According to vdW-DF3-opt1, Ta5C3Sb2 (R-3m, No. 166) (remark: doubtful: it includes the strain energy of another functional's geometry) has an E_f of -0.39 eV/atom. At the PET-OMat-S (machine-learned potential) level, HfTa2Cu3Zn6 (Cmm2, No. 35) shows an incompressibility of 114 GPa.